Simulation summary

Formula & Symmetry & System & Method & Remark & Result & experiment \\
\hline
Zr2Nb3N5 & R-3m & - & DFT (PBEsol) & doubtful: it includes the strain energy of another functional's geometry & formation energy per atom -1.46 eV/atom & - \\
Ga5AlN6 & P3m1 & -1% biaxial strain in the (0001) plane & DFT (PBEsol) & - & electron effective mass 0.20 m₀ & - \\
Sn2BrI3 & P3m1 & - & BLYP+D3 & - & volume per atom 41.6 A^3/atom & - \\
orthorhombic Cd$_2$Zn$_2$PbGeO$_8$ & #25 & - & DFT (PBE) & - & calculated smallest valence-to-conduction band gap at the same k-point 0.154 eV & - \\
GeC & - & isolated sheet & PBE+D3 & - & calculated bandgap 2.03 eV & - \\
Mn2BiCl & P3m1 & at 3 GPa & revPBE & - & maximum site-projected spin moment 3.923 μ_B & - \\
YAl3N4 & P3m1 & on the lattice of InAl3N4 & DFT (PBE) & - & average nearest-neighbor distance ⟨d$_{NN}$⟩ 1.919 angstrom; mean distance between the yttrium site and the 4 closest atoms 2.160 angstrom & - \\
monoclinic Mg$_4$HfSiO$_8$ & #12 & - & PET-OMAD-S (machine-learned potential) & - & volume per atom 10.7 A^3/atom & - \\
orthorhombic SbNbTe$_4$ & #65 & - & PET-OMAD-S (machine-learned potential) & - & wavenumber of the lowest-lying optical phonon at the Brillouin zone centre (negative if imaginary) -74.97 cm^-1 & - \\
rhombohedral ordered Ba$_{0.25}$Sr$_{0.75}$F$_2$ & #166 & +1% biaxial strain parallel to (0001) & WC & doubtful & hole effective mass (harmonic mean over directions) 2.916 m₀ & - \\
orthorhombic GePbCSn & #25 & - & DFT (PBE) & - & formation energy per atom 0.78 eV/atom & - \\
tetragonal Pb$_3$SnS$_4$ & #123 & +0.8% biaxial strain parallel to (110) & DFT (PBEsol) & doubtful: the k-mesh, or the interpolation on it, may be too coarse & average nearest-neighbor distance ⟨d$_{NN}$⟩ 2.918 angstrom; d$_{min}$(Pb–first shell) 2.925 angstrom; longest Pb bond length in the first coordination shell 3.020 angstrom & - \\
monoclinic Cd$_3$SeTe$_2$ & #8 & - & DFT (PBE) & - & hole effective mass (harmonic mean over directions) 0.148 m₀ & - \\
monoclinic Ga$_5$InN$_6$ & #10 & - & DFT (PBEsol) & - & theoretical density 7.601 g/cc; average nearest-neighbor distance ⟨d$_{NN}$⟩ 2.109 angstrom; length of lattice vector a 5.279 angstrom; lattice parameter b 3.039 angstrom; lattice constant c 7.456 angstrom; ∠(a, c) of the conventional cell 90.02 deg & - \\
orthorhombic Pb$_2$Si & #44 & -0.75% [100] uniaxial strain & MACE-MPA-0 (machine-learned potential) & - & E(ε) − E(0) 0.143 meV/atom; uniaxial stress (tension positive) -0.174 GPa & - \\
CuAu-ordered GaP$_{0.5}$As$_{0.5}$ & - & -0.5% biaxial strain parallel to (001) & DFT (PBE) & doubtful & static k value 14.9 & - \\
Sn2Mo2S7Se & P3m1 & - & r2SCAN meta-GGA & - & mean density of states in a window of roughly ±0.4 eV centred on E$_F$ 0.157 states/eV per atom & - \\
h-WO$_3$ & #191 & at 6 GPa & r2SCAN meta-GGA & - & electron effective mass 0.28 m₀ & WO3 (P21/c) at ambient pressure: electron mass = 0.9 m_e (298 K, approximate value) \\
IrCu2 & P-3m1 & - & DFT (PBE) & - & mean density of states in a window of roughly ±0.2 eV centred on E$_F$ 0.697 states/eV per atom; Fermi velocity averaged over the Fermi surface 4.317 10⁵ m/s & - \\
orthorhombic Sn$_{11}$VO$_{24}$ & #25 & - & r2SCAN meta-GGA & - & maximum site-projected spin moment 0.311 μ_B & - \\
2H-SiC & #186 & +1% [0001] uniaxial strain & GW (G0W0@PBE) & - & calculated smallest valence-to-conduction band gap at the same k-point 4.966 eV & unstrained SiC (cubic, F-43m): smallest direct gap = 6.0 eV (300 K) \\
rhombohedral LaYAl$_2$O$_6$ & #155 & -1.5% biaxial strain parallel to (0001) & DFT (PBE) & - & volume per atom 10.5 A^3/atom & - \\
trigonal Nb$_6$CN$_2$ & #164 & -1% biaxial strain parallel to (0001) & MACE-MPA-0 (machine-learned potential) & - & volume per atom 13.6 A^3/atom & - \\
BAl2As2Sb & P3m1 & - & PET-OMat-S (machine-learned potential) & - & formation energy per atom 0.08 eV/atom & - \\
cubic W$_3$ReO$_{12}$ & #229 & - & PET-OMAD-S (machine-learned potential) & - & wavenumber of the lowest-lying optical phonon at the Brillouin zone centre (negative if imaginary) -48.40 cm^-1 & - \\
InGaTe2 & I4/mcm & - & DFT (PBE) & - & wavenumber of the lowest-lying optical phonon at the Brillouin zone centre (negative if imaginary) -47.21 cm^-1 & - \\
tetragonal PtNi$_3$AuZn$_3$ & #115 & under biaxial strain of +1.6% in the (100) plane, other dimensions fixed & PET-OMat-S (machine-learned potential) & - & E(ε) − E(0) 6.734 meV/atom; average in-plane normal stress (+ tensile, − compressive) 4.768 GPa & - \\
SiGe & R-3m & -1.5% biaxial strain in the (11-20) plane, other dimensions held & DFT-LDA & - & wavenumber of the lowest-lying optical phonon at the Brillouin zone centre (negative if imaginary) 73.93 cm^-1 & - \\
rutile SnO$_2$ & - & - & HSE06@PBE & - & calculated smallest valence-to-conduction band gap at the same k-point 2.723 eV & band gap = 3.6 eV (n-type) \\
orthorhombic Zr$_3$GeO$_8$ & #47 & +3% [010] uniaxial strain & r2SCAN meta-GGA & - & calculated bandgap 1.82 eV & - \\
rhombohedral BiIn$_3$O$_6$ & #146 & - & MACE-MPA-0 (machine-learned potential) & - & shear modulus (VRH average) 50.45 GPa; E$_{Hill}$ 134.2 GPa; elastic stiffness constant C$_{11}$ 224.8 GPa; elastic stiffness constant C$_{12}$ 124.0 GPa; elastic stiffness constant C$_{13}$ 90.99 GPa; elastic stiffness constant C$_{33}$ 158.7 GPa & - \\
monoclinic Pb$_3$TeO$_6$ & #11 & - & r2SCAN+rVV10 & doubtful & hole effective mass (harmonic mean over directions) 2.051 m₀ & - \\